Computed values

With RPBE//rev-vdW-DF2, we obtain for the reaction CH3C(O)CCCH2* → CH3CCCCH2* + O* on Ru/Si-terminated CsCl-type RuSi(110) an activation energy from the adsorbed reactant of 1.21 eV.